| Crystal | Space group | Functional | Result |
|---|---|---|---|
| YHfZrTi | Cm | AM05 | density of states within about 0.4 eV of the Fermi level 1.190 states/eV per atom; energy of mixing from YHfZr2 and YHfTi2 in the Pmm2 structure -1.119 meV/atom |
| Sn3Ge4C3 | Cm | RPBE | density of states within about 0.4 eV of the Fermi level 0.185 states/eV per atom |